When a Ba-on-K substitution (Ba_K) in ordered Cs2.5K0.5Bi (P-6m2) (1/4 substitution) is calculated with GGA-PBEsol, the substitution energy is -0.22 eV. When a (010) slab of Y6AsSb5 (C2/m) (thickness t = 19.3 Å) is calculated with HISS, the density of states within about 0.2 eV of the Fermi level is 0.127 states/eV per atom. We ran HISS on a S-on-N substitution (S_N) (site 1 of 3) in Ti4CrC2N3 (R3m) (1/12 substitution) and found that its largest spin moment on one atom is 2.615 μB. When a two-dimensional (2D) nanosheet of HfSeTe (P-3m1) (2 ML) is calculated with rev-vdW-DF2 (remark: doubtful), the work function is 4.99 eV. When H8CdCuO4Cl4 (P-1) is calculated with HSE06 (remark: doubtful), the calculated widest gap near the Fermi level is 3.312 eV. We ran GGA-PBEsol on a (10-10) slab of CeCuAl (P-62m) (thickness t = 5.9 Å) and found that its density of states within about 0.2 eV of the Fermi level is 3.007 states/eV per atom, its spin polarisation near the Fermi level is 66.75 % and its largest spin moment on one atom is 0.935 μB. When a (100) surface slab of CuNiO2 (~7 Å thick, indexed on the ordered crystal's axes) is calculated with GGA-PBEsol, the density of states within about 0.2 eV of the Fermi level is 0.368 states/eV per atom, the spin polarisation near the Fermi level is 31.96 % and the largest spin moment on one atom is 1.165 μB. We ran GGA-PBEsol on a (010) slab of MnP-type tungsten monophosphide (Pnma) (thickness t = 9.7 Å) and found that its density of states within about 0.2 eV of the Fermi level is 0.546 states/eV per atom. We ran HSE06 on Cu2Ni2Zn4SiGe (P2/m) and found that its calculated band gap is 0.00 eV. We ran LDA on Zn2TeSe (P4mm) and found that its calculated band gap is 0.81 eV. As measured, ZnSe0.5Te0.5 (alloy, F-43m) has a band gap of 2.3 eV. We ran optB86b-vdW on WMoCrC3 (P-6) and found that its density of states within about 0.4 eV of the Fermi level is 0.274 states/eV per atom. We ran HSE06 on Pd5Te (Cmmm) and found that its density of states within about 0.2 eV of the Fermi level is 0.456 states/eV per atom. When a neutral Sn monovacancy (V_Sn) in Rb2CdSn (Cmcm) (32 atoms per supercell) is calculated with r²SCAN (remark: doubtful: the moment doesn't fit the electron count, so bands are partly filled on this k-mesh), the net spin moment of the cell is 0.754 μB and the largest spin moment on one atom is 0.042 μB. We ran GGA-PBEsol on digallium trisulfide (Cm) and found that its lattice constant a is 15.95 Å, its lattice constant b is 3.650 Å, its lattice constant c is 8.912 Å, its density is 3.325 g/cm³, its mean distance to the nearest neighbour is 2.240 Å and its β of the conventional cell is 114.9 °. Experiment gives Ga2S3 (Cc) a density of 3.7 g/cm³. We ran GGA-PBEsol on a (001) slab of protactinium(IV) chloride (I4_1/amd) (thickness t = 11.2 Å) and found that its surface energy is 0.14 J/m². We ran rev-vdW-DF2 on Ca5MgZn2 (Fmmm) and found that its density of states within about 0.4 eV of the Fermi level is 0.976 states/eV per atom. We ran GGA-PBEsol on the (11-20) surface of BaReF6 (R-3m) (7.5 Å film) and found that its electron affinity is 3.95 eV. When Co2Ni2InSb (P-6m2) is calculated with HSE06 (remark: not the ground state), the density of states within about 0.2 eV of the Fermi level is 0.284 states/eV per atom, the spin polarisation near the Fermi level is -33.57 % and the largest spin moment on one atom is 1.818 μB. We ran HSE06 on Co substituting for Ni in Ca4Ni (R-3m) (1 in 7) and found that its density of states within about 0.4 eV of the Fermi level is 0.585 states/eV per atom. When the (001) surface of SrAg2AlSe4 (I222) (11.7 Å film) is calculated with GGA-PBEsol, the density of states within about 0.2 eV of the Fermi level is 0.280 states/eV per atom. We ran LDA on neutral antisite Si on the Ge sublattice (Si_Ge) in GeSi2 (I4_1/amd) (30-atom supercell, Ge-rich conditions) (remark: doubtful: it includes the strain energy of another functional's geometry) and found that its formation energy is -0.04 eV. When the (100) surface of SnGeO4 (I41md) (9.8 Å film) is calculated with r²SCAN (remark: doubtful: the cell isn't fully relaxed), the calculated band gap is 1.33 eV. When neutral antisite Cu on the Co sublattice (Cu_Co) in Co3Cu3S8 (R-3m) (supercell size: 28 atoms, reference: pure elements) is calculated with SOGGA (remark: doubtful: it includes the strain energy of another functional's geometry), the formation energy is 1.50 eV. We ran LDA on neutral antisite Pt on the Ir sublattice (Pt_Ir) (next to 8 Al and 2 Cu) in Ir2PtCuAl8 (P422) (supercell size: 24 atoms, reference: pure elements) (remark: doubtful: it includes the strain energy of another functional's geometry) and found that its formation energy is -0.20 eV.